Simulation summary

Task: estimate the r2SCAN+rVV10 on rev-vdW-DF2 geometries result for an ordered monolayer of the phosphonic acid C8H19O3P (R-PO(OH)2 → RPO3H* + H*, R = octyl, H* on a surface anion) on bare RuO2(110) (3.4 molecules per nm², 2 per cell) (remark: not checked against measurements; r2SCAN+rVV10's magnetism here may be an artefact; without spin, though the layer may be magnetic).
Answer: reaction energy per molecule relative to the uncoated surface and gas-phase molecules (negative = favorable) -3.88 eV

Q: What does rev-vdW-DF2 give for SiH2I2* dissociating to SiH2I* + I* on Co/Si-terminated CoSi(100) at 1.3 iPr-amd/nm² (1.56 nm² cell, iPr-amd: N,N'-diisopropylacetamidinate)?
A: The r(Si···I) of the scissile bond in the transition structure is 3.36 angstrom, the magnitude of the imaginary frequency at the transition state in the rigid-slab approximation is 113 cm-1, the net atomic Bader charges summed over the adsorbate in the transition state is -0.48 e and the zero-point energy contribution to the forward activation barrier is -0.02 eV.

Q: What does r2SCAN with semicore states give for a Ga atom (bonded to 4 O at 1.80 to 1.89 Å) (the 2nd highest in coupling of 3 such) in amorphous In-Ga-Zn oxide (In:Ga:Zn = 1:1:2) (defect-free, quenched sample 8) (remark: such values missed their lab check; a learned potential made the glass)?
A: The ⁷¹Ga quadrupolar coupling constant C_Q is -9.8 MHz.

Q: What does B3LYP-D4/C-PCM with no outer waters give for the [Sr(C6H6O7)(H2O)6] species in an aqueous medium (dodecahedral, singlet, ligand bound by 2 carboxyl O, protonated at alcohol O and carboxyl O; ligand, in any protonation state: citrate)?
A: The shortest Sr–O bond distance to the ligand's carboxyl O is 2.521 angstrom, the Sr–O(ligand carboxyl) bond length (max.) is 2.620 angstrom, the distance from Sr to the nearest coordinated water oxygen is 2.606 angstrom and the longest Sr–water bond distance is 2.671 angstrom.